GGA-PBEsol run on Sc3YO8 (Cm), (010) plane strained biaxially by +0.8% finished: calculated band gap = 3.41 eV
MS-PBEl run on Ba5Sb2P2 (Cc) finished: calculated band gap = 0.94 eV
GGA-PBEsol run on Zn2TaTi3 (P-3m1), at the lattice parameters of Ti3TaSn2 finished: calculated band gap = 0.00 eV
GGA-PBEsol run on RbC2N2Br (C2/m), -2.25% biaxial strain in the (001) plane, other dimensions held finished: calculated band gap = 5.34 eV
HSE run on InGa3BNP4 (Cm) finished: calculated band gap = 0.85 eV
r²SCAN+rVV10+SOC run on Al3Ni2Ru (P4/mmm) finished: calculated band gap = 0.00 eV
HISS run on Ba2SiAl (R3m), at the lattice parameters of Ba2GaAl finished: calculated band gap = 0.00 eV
r²SCAN run on TiHfGaAl (Pmmm) finished: calculated band gap = 0.00 eV
mBEEF run on Hf4BN (Cmmm) finished: calculated band gap = 0.00 eV
DFT-LDA run on VTa2C2 (R-3m) finished: calculated band gap = 0.00 eV
r²SCAN run on Ga3Sc4Si5 (Cm) finished: calculated band gap = 0.00 eV
r²SCAN+D3(BJ) run on LaYLuAlO6 (R3) finished: calculated band gap = 4.98 eV
DFT-LDA run on ScAsS (P4/nmm) finished: calculated band gap = 0.00 eV
HSE06+D3(BJ) run on Ta2MoWS8 (P1) (remark: doubtful: the cells may differ in a second way, such as a distortion that only some of them made, so their differences needn't come from the stated change) finished: calculated band gap = 0.31 eV
HSE12s run on Nb2PdS4Se2 (C2/m), uniaxially strained by +0.5% along [010] finished: calculated band gap = 0.00 eV
GGA-PBEsol run on Cd3HgTe4 (Pm) finished: calculated band gap = 0.25 eV; vs expt.: Cd0.75Hg0.25Te (alloy, F-43m): optical gap = 1.03 eV (film, electrodeposited, annealed at 300 C, optical absorption)
HSE run on HfNbMo2N4 (P2/m), on the lattice of HfZrMo2N4 finished: calculated band gap = 0.00 eV
evGW0@r²SCAN run on Al2Ga2PAs3 (Amm2), at the lattice parameters of Ga2Al2PSb3 finished: calculated band gap = 0.93 eV
r²SCAN+D3(BJ)-ATM+SOC run on TaS2 (Cm) finished: calculated band gap = 0.00 eV
HSE run on B2Al3N3P2 (R3m) finished: calculated band gap = 0.00 eV
HSE run on Al5ScY4 (P4/mmm) finished: calculated band gap = 0.00 eV
DFT-LDA run on orthorhombic GeSe (remark: doubtful: it relaxed to a cell whose proportions differ from the given one's by over 8%) finished: calculated band gap = 0.24 eV; vs expt.: band gap = 1.1 eV (orthorhombic, indirect)
HSE run on Ba4Cd2Sb3P (Cm), on the lattice of Ba4Zn2Sb3P finished: calculated band gap = 0.91 eV
r²SCAN+SOC run on MoGeSi (C2/c) finished: calculated band gap = 0.00 eV
EV93 run on Cs2SiP2 (Ibam) finished: calculated band gap = 1.66 eV
DFT-LDA run on AlGa5N6 (P3m1) finished: calculated band gap = 2.18 eV
HISS+SOC run on LuAgZn2 (Fm-3m) finished: calculated band gap = 0.00 eV
HSE run on RbICl2 (P6_3/mmc) finished: calculated band gap = 3.40 eV
r²SCAN+SOC run on Pd3Ag2Sn (P2/m) finished: calculated band gap = 0.00 eV
r²SCAN+SOC run on GaZn2Ti3 (P-3m1), at the lattice parameters of Sc3Zn2Ga finished: calculated band gap = 0.00 eV
HSE run on rock-salt GaTe (Fm-3m), +1.5% biaxial strain in the (001) plane finished: calculated band gap = 0.00 eV; vs expt.: unstrained GaTe (C2/m): band gap = 1.69 eV (298 K)
GGA-PBEsol run on ZrNaS2 (R-3m) finished: calculated band gap = 0.00 eV